Compound  Symmetry  Method  Result
TiCd₆O₈  Fm3̄m, No. 225  PBEsol  bulk modulus 132 GPa
LiNi₄Sb  C2/m, No. 12  HSE06  minimum optical phonon frequency ω_min at the Γ point (imaginary modes negative) 118.6 cm^-1